DFT results

compound, symmetry, theory, volume [Å³/atom]
YPt2Ga, P63/mmc, DFT (PBE), 19.0
LiMg₂MnO₄, No. 12, DFT (PBE), 9.2
Li₃Ta₃Se₄S₂, No. 160, r2SCAN meta-GGA, 17.2
Zn₃Al₂S₆, No. 146, r²SCANh, 20.7